First-principles data

Q: What does HSE06 (partly with r2SCAN force constants) + T-matrix and Boltzmann transport give for the Asᵢ defect in AlN (defect charge -1, conc. 1E20 cm-3, w/o free-carrier scattering, directional avg.) (remark: the same calculation in r2SCAN missed its lab check on dopants that give free carriers; the defect's scattering is probably a little low; rough, as a distortion around the defect is nearly unstable)?
A: The LTC at 300 K with a 20 nm boundary MFP is 23.5 W/m-K, the LTC at 300 K with a 100 nm boundary MFP is 40.6 W/m-K and the LTC at 300 K with a 1000 nm boundary MFP is 53.2 W/m-K.

Task: estimate the HSE06 (partly with r2SCAN force constants) + T-matrix and Boltzmann transport result for S on As's site in zinc-blende AlAs (F-43m) (charge +1, no free-carrier scattering, 1e20 defects/cm³) (remark: the same calculation in r2SCAN missed its lab check on dopants that give free carriers; the defect's scattering is probably a little low).
Answer: LTC at 300 K with a 20 nm boundary MFP 7.97 W/m-K, LTC at 300 K with a 100 nm boundary MFP 19.3 W/m-K and LTC at 300 K with a 1000 nm boundary MFP 41.2 W/m-K

Q: What does HSE06 (partly with r2SCAN force constants) + T-matrix and Boltzmann transport give for the Sc_Hf defect in monoclinic HfO₂ (P2₁/c, #14) (1 × 10²⁰ defects per cm³ in the -1 charge state, phonon-carrier scattering not included, axes chosen so that a < b < c) (remark: the same calculation in r2SCAN missed its lab check on dopants that give free carriers; the defect's scattering is probably a little low; the host's anharmonic force constants fit less well than usual)?
A: The lattice thermal conductivity along the a axis at 300 K is 12.5 W/m-K, the κ_L along b at 300 K is 13.4 W/m-K and the lattice thermal conductivity perpendicular to the ab plane at 300 K is 10.7 W/m-K.

Task: estimate the PBEsol (partly with r2SCAN force constants) + T-matrix and Boltzmann transport result for the Zn_Al defect in zinc-blende AlP (F4̄3m, #216) (1E20 defects/cc, defect charge -1, free-carrier scattering off) (remark: the same calculation in r2SCAN missed its lab check on dopants that give free carriers).
Answer: phonon thermal conductivity at 300 K with the defect's mass mismatch but unchanged force constants 56.2 W/m-K

Task: estimate the HSE06 (partly with r2SCAN force constants) + T-matrix and Boltzmann transport result for the Ag_In defect in InP (1E20 defects/cc, defect charge -2, free-carrier scattering off) (remark: the same calculation in r2SCAN missed its lab check on dopants that give free carriers; the defect's scattering is probably a little low; the change in the bonds probably reaches beyond the atoms calculated).
Answer: LTC at 300 K with a 20 nm boundary MFP 3.85 W/m-K, LTC at 300 K with a 100 nm boundary MFP 8.91 W/m-K and LTC at 300 K with a 1000 nm boundary MFP 19.6 W/m-K

Task: estimate the HSE06 (partly with r2SCAN force constants) + T-matrix and Boltzmann transport result for oxygen vacancies in rutile GeO₂ (q = +2, without phonon-carrier scattering, orientational average) (remark: the same calculation in r2SCAN missed its lab check on dopants that give free carriers; the defect's scattering is probably a little low; a lower structure may have been missed; this charge state may not be the stable one).
Answer: lattice thermal conductivity (LTC) with 1 × 10^17 defects/cm^3 at T = 300 K 52.4 W/m-K, k_L (300 K, defect conc. 1e18 cm⁻³) 52.3 W/m-K, phononic thermal conductivity at 300 K with 1 × 10¹⁹ defects per cubic centimetre 50.8 W/m-K, κ_ph (T = 300 K, N_def = 1 × 10²⁰ cm⁻³) 41.4 W/m-K and phonon thermal conductivity at 300 K and a defect density of 1 × 10²¹ cm⁻³ 21.1 W/m-K

Task: estimate the HSE06 (partly with r2SCAN force constants) + T-matrix and Boltzmann transport result for the Mg_Al defect in AlSb (1E20 defects/cc, defect charge -1, free-carrier scattering off) (remark: the same calculation in r2SCAN missed its lab check on dopants that give free carriers; the defect's scattering is probably a little low).
Answer: LTC at 300 K with a 20 nm boundary MFP 5.05 W/m-K, LTC at 300 K with a 100 nm boundary MFP 11.6 W/m-K and LTC at 300 K with a 1000 nm boundary MFP 23.8 W/m-K

Task: estimate the PBEsol (partly with r2SCAN force constants) + T-matrix and Boltzmann transport result for the Feᵢ defect in cubic diamond (C) (q = -1, 1 unpaired spin, defect density 1e20 cm⁻³, without phonon-carrier scattering) (remark: the same calculation in r2SCAN missed its lab check on dopants that give free carriers; leaves out scattering by the defect's spin or reorientation; rough, as its spin state depends on the k-points; sensitive to a small gap between the defect's levels).
Answer: LTC at 300 K with a 20 nm boundary MFP 52.9 W/m-K, LTC at 300 K with a 100 nm boundary MFP 109 W/m-K and LTC at 300 K with a 1000 nm boundary MFP 159 W/m-K

Task: estimate the HSE06 (partly with r2SCAN force constants) + T-matrix and Boltzmann transport result for the Ni_Sn defect in tetragonal rutile O₂Sn (direction-averaged, at a neutral defect density of 1e20 cm^-3) (remark: the same calculation in r2SCAN missed its lab check).
Answer: phonon thermal conductivity at 300 K with the defect's mass mismatch but unchanged force constants 43.6 W/m-K and κ_lat at 300 K with the defect modeled as a pure force-constant perturbation 41.5 W/m-K

Task: estimate the r2SCAN + T-matrix and Boltzmann transport result for vanadium on the carbon site in 3C-CSi (F4̄3m, #216) (charge state +3, off-site V (interstitial–vacancy-like), free-carrier scattering neglected, defect concentration 1×10²⁰ cm⁻³) (remark: this method missed its lab check on dopants that give free carriers; may not be converged in the phonon mesh).
Answer: phonon thermal conductivity at 300 K with the defect's mass mismatch but unchanged force constants 291 W/m-K

Q: What does r2SCAN + T-matrix and Boltzmann transport give for the Ca_Ga defect in monoclinic Ga₂O₃ (octahedrally coordinated Ga site, q = -1, defect density 1e20 cm⁻³, without phonon-carrier scattering, orientation-averaged) (remark: this method missed its lab check on dopants that give free carriers; the defect's scattering is probably a little low)?
A: The LTC at 300 K with a 20 nm boundary MFP is 5.63 W/m-K, the LTC at 300 K with a 100 nm boundary MFP is 9.02 W/m-K and the LTC at 300 K with a 1000 nm boundary MFP is 13.6 W/m-K.

Task: estimate the PBEsol (partly with r2SCAN force constants) + T-matrix and Boltzmann transport result for the P_In defect in InN (defect charge +2, conc. 1E20 cm-3, w/o free-carrier scattering, directional avg.) (remark: the same calculation in r2SCAN missed its lab check on dopants that give free carriers; the defect's scattering is probably a little low; the host's gap nearly or wholly closes in this functional).
Answer: κ_lat at 300 K with the defect modeled as a pure force-constant perturbation 61.0 W/m-K